## Al$_2$CaLi (space group R$\bar{3}$m)
DFT-r2SCAN results
density ρ: 2.03 g/cm^3
decomposition energy ΔE$_d$ (compound minus competing phases): 26 meV per atom
cohesive energy of the solid: 2.96 eV atom⁻¹
density of states at the Fermi level: 0.43 per eV per atom

## SnSe (tin selenide) (space group P2$_1$/m)
vdW-DF-cx results
density ρ: 6.32 g/cm^3
decomposition energy ΔE$_d$ (compound minus competing phases): -86 meV per atom
measured: SnSe (Pnma): density = 6.179 g/cm³ (273 K)

## MoNbTiB$_2$ (space group Pmc2$_1$)
DFT-r2SCAN results
density ρ: 7.25 g/cm^3
decomposition energy ΔE$_d$ (compound minus competing phases): -19 meV per atom
cohesive energy of the solid: 6.57 eV atom⁻¹
density of states at the Fermi level: 0.24 per eV per atom

## InRhCe (space group P$\bar{6}$2m)
DFT-PBEsol results
density ρ: 9.37 g/cm^3
density of states at the Fermi level: 1.49 per eV per atom

## CuScSi (space group Pnma)
DFT-PBE results
density ρ: 4.80 g/cm^3
decomposition energy ΔE$_d$ (compound minus competing phases): 8 meV per atom
cohesive energy of the solid: 4.73 eV atom⁻¹
density of states at the Fermi level: 0.34 per eV per atom
measured: density = 4.81 g/cm³ (TiNiSi type, X-ray density, X-ray diffraction)

## LiMgTi4Si4 (space group P4/m), no spin
DFT-r2SCAN results
density ρ: 3.61 g/cm^3
cohesive energy of the solid: 4.56 eV atom⁻¹
density of states at the Fermi level: 0.755 per eV per atom

## CsAgTiSe3 (space group Cmcm)
r2SCAN+rVV10 results
density ρ: 5.54 g/cm^3
decomposition energy ΔE$_d$ (compound minus competing phases): 133 meV per atom
cohesive energy of the solid: 3.85 eV atom⁻¹
density of states at the Fermi level: 0.12 per eV per atom

## Zr$_2$LiN$_3$ (space group C2/m)
DFT-r2SCAN results
density ρ: 5.45 g/cm^3
cohesive energy of the solid: 6.21 eV atom⁻¹

## defect chalcopyrite Al$_2$HgS$_4$
r2SCAN+D4 results
density ρ: 4.06 g/cm^3
decomposition energy ΔE$_d$ (compound minus competing phases): -20 meV per atom
measured: density = 4.11 g/cm³ (tetragonal, chalcopyrite type, X-ray density)

## AgBa$_2$LiAs$_2$ (space group P$\bar{6}$m2)
r2SCAN+rVV10 results
density ρ: 5.50 g/cm^3
decomposition energy ΔE$_d$ (compound minus competing phases): 1 meV per atom
cohesive energy of the solid: 3.63 eV atom⁻¹

## BaSbO$_2$Cl (space group Cmcm)
DFT-r2SCAN results
density ρ: 5.15 g/cm^3
decomposition energy ΔE$_d$ (compound minus competing phases): -49 meV per atom
cohesive energy of the solid: 4.64 eV atom⁻¹

## TiCu$_3$Te$_2$S$_2$ (space group Cmm2)
DFT-r2SCAN results
density ρ: 5.06 g/cm^3
decomposition energy ΔE$_d$ (compound minus competing phases): 58 meV per atom
cohesive energy of the solid: 3.93 eV atom⁻¹
density of states at the Fermi level: 0.56 per eV per atom

## AuNaRb (space group Pnma)
DFT-r2SCAN results
density ρ: 5.08 g/cm^3
decomposition energy ΔE$_d$ (compound minus competing phases): 35 meV per atom
cohesive energy of the solid: 1.97 eV atom⁻¹
density of states at the Fermi level: 0.53 per eV per atom

## Al$_3$Mg$_2$Ge$_4$ (space group P$\bar{3}$m1)
DFT-r2SCAN results
density ρ: 4.07 g/cm^3
decomposition energy ΔE$_d$ (compound minus competing phases): 258 meV per atom
cohesive energy of the solid: 3.18 eV atom⁻¹
density of states at the Fermi level: 0.32 per eV per atom

## AlGa (space group P4/mmm)
DFT-r2SCAN results
density ρ: 4.86 g/cm^3
decomposition energy ΔE$_d$ (compound minus competing phases): 101 meV per atom
cohesive energy of the solid: 3.12 eV atom⁻¹
density of states at the Fermi level: 0.38 per eV per atom

## Al$_2$LiSe$_3$I (space group Cm)
DFT-PBEsol results
density ρ: 3.85 g/cm^3